DFT results

crystal  system  functional  remark  result
amorphous In-Ga-Zn oxide (In:Ga:Zn = 4:2:3)  O atom (of those within 4 Å) whose 1s level changes most at an O vacancy holding one H (charge -1; with two electrons trapped on metals)  DFT-r2SCAN  such values missed their lab check; a learned potential made the glass; most sites may ionize in a larger cell; some sites include a lasting rearrangement of the glass; most sites are probably less stable than at charge +1  size of the quadrupole coupling C_Q of ¹⁷O (mean over 15 sites) 3.90 MHz; size of the quadrupole coupling C_Q of ¹⁷O (lowest of 15 sites) 1.79 MHz; size of the quadrupole coupling C_Q of ¹⁷O (highest of 15 sites) 5.60 MHz; scatter (1σ) of the size of the quadrupole coupling C_Q of ¹⁷O (over 15 sites) 1.29 MHz
amorphous In-Zn oxide (In:Zn = 1:2)  O atom (of those within 4 Å) whose 1s level changes most at an O vacancy holding one H (charge -1; with two electrons trapped on metals)  DFT-r2SCAN  such values missed their lab check; a learned potential made the glass; most sites may ionize in a larger cell; most sites are probably less stable than at charge +1  size of the quadrupole coupling C_Q of ¹⁷O (mean over 4 sites) 2.99 MHz; size of the quadrupole coupling C_Q of ¹⁷O (lowest of 4 sites) 1.48 MHz; size of the quadrupole coupling C_Q of ¹⁷O (highest of 4 sites) 4.93 MHz; scatter (1σ) of the size of the quadrupole coupling C_Q of ¹⁷O (over 4 sites) 1.45 MHz
amorphous mixed oxide of indium, gallium and zinc in the atomic proportions 1:3:2  O atom (of those within 4 Å) whose 1s level changes most at an O vacancy holding one H (charge -1; with two electrons trapped on metals)  LAK on r²SCAN geometries  such values missed their lab check; a learned potential made the glass; some sites may ionize in a larger cell; some sites aren't minima in HSE06; some sites include a lasting rearrangement of the glass; most sites are probably less stable than at charge +1  size of the quadrupole coupling C_Q of ¹⁷O (mean over 17 sites) 3.85 MHz; size of the quadrupole coupling C_Q of ¹⁷O (lowest of 17 sites) 2.07 MHz; size of the quadrupole coupling C_Q of ¹⁷O (highest of 17 sites) 5.94 MHz; scatter (1σ) of the size of the quadrupole coupling C_Q of ¹⁷O (over 17 sites) 1.05 MHz